Computed values

layer of SiO$_{2}$ on top of Si$_{3}$N$_{4}$, Si atom (bonded to 3 O at 1.65 to 1.68 Å and 1 Si at 2.38 Å; 1.3 Å from the defect's centre; 1.5 Å into the amorphous SiO2 from the interface) at an O vacancy (charge -1; spin moment 1 μB; 0.4 Å into the amorphous SiO2 from the interface) in a stack; r2SCAN ΔSCF on HSE06 geometries (remark: atoms' shifts narrowly missed their lab check; one small model of the interface; the mean of any spin-split line; the carrier is trapped on other atoms nearby; the frozen core made Si's shifts 12% too large in test molecules); core-level Si 2p binding-energy shift (relative to the same atom without the defect) -1.57 eV
Hf0.5Zr0.5O2/SiO2 on Si(001), Si atom (bonded to 4 O at 1.60 to 1.70 Å; 2.3 Å from the defect's centre; 2.4 Å into the amorphous SiO2 from the Si/SiO2 interface at the channel's lower face) at interstitial H (charge +1; 2.8 Å into the amorphous SiO2 from the SiO2/Hf0.5Zr0.5O2 interface nearest the channel's lower face) in a stack; PBEsol ΔSCF on HSE06 geometries (remark: atoms' shifts narrowly missed their lab check; one small model of the interface; the frozen core made Si's shifts 12% too large in test molecules; includes this model's interface dipole); core-level Si 2p binding-energy shift (relative to the mean line inside the Si without the defect) 3.41 eV; initial-state part of the Si 2p shift (relative to the mean line inside the Si without the defect) 1.59 eV; final-state (screening) part of the Si 2p shift (relative to the mean line inside the Si without the defect) 1.82 eV